When damiaoite (PtIn<sub>2</sub>) is calculated with r2SCAN, the modulus of elasticity in shear is 32 GPa and the E is 88 GPa.

We ran r2SCAN on Ti3C2N (P-3m1) and found that its modulus of elasticity in shear is 212 GPa and its E is 507 GPa.

We ran r2SCAN on orthorhombic lanthanum scandate and found that its modulus of elasticity in shear is 86 GPa and its E is 221 GPa.

When LaCo<sub>2</sub>GeN (Cmcm) is calculated with r2SCAN, the modulus of elasticity in shear is 74 GPa and the E is 187 GPa.

We ran r2SCAN on Lu3AlO6 (R-3) and found that its modulus of elasticity in shear is 80 GPa and its E is 209 GPa.

We ran r2SCAN on Al2Ag2Dy (P4/nmm) and found that its modulus of elasticity in shear is 31 GPa and its E is 83 GPa.

When NaYZrS<sub>4</sub> (P2/m) is calculated with r2SCAN, the modulus of elasticity in shear is 24 GPa and the E is 59 GPa.

When Ni3P (Pm-3m) is calculated with r2SCAN, the modulus of elasticity in shear is 79 GPa and the E is 209 GPa.

When Na<sub>7</sub>O<sub>2</sub>Cl<sub>3</sub> (I4/mmm) is calculated with r2SCAN, the modulus of elasticity in shear is 21 GPa and the E is 52 GPa.

When Sc<sub>2</sub>TiO<sub>5</sub> (Cmc2<sub>1</sub>) is calculated with r2SCAN, the modulus of elasticity in shear is 71 GPa and the E is 188 GPa.

When SrMg<sub>5</sub>P<sub>4</sub> (P-3m1) is calculated with r²SCAN+rVV10, the modulus of elasticity in shear is 36 GPa and the E is 91 GPa.

We ran r2SCAN on BaThSb<sub>2</sub> (I4<sub>1</sub>/amd) and found that its modulus of elasticity in shear is 28 GPa and its E is 70 GPa.

We ran r²SCAN+rVV10 on Ca<sub>2</sub>P<sub>2</sub>S<sub>6</sub> (P2<sub>1</sub>/c) and found that its modulus of elasticity in shear is 22 GPa and its E is 56 GPa.

We ran r2SCAN on Cs2CuMnCl6 (I4/mmm) and found that its modulus of elasticity in shear is 17 GPa and its E is 41 GPa.

When TaW<sub>4</sub>Si<sub>10</sub> (I4/mmm) is calculated with r2SCAN, the modulus of elasticity in shear is 193 GPa and the E is 451 GPa.

When Th<sub>2</sub>OsSn (P2<sub>1</sub>/m) is calculated with r²SCAN+rVV10, the modulus of elasticity in shear is 33 GPa and the E is 88 GPa.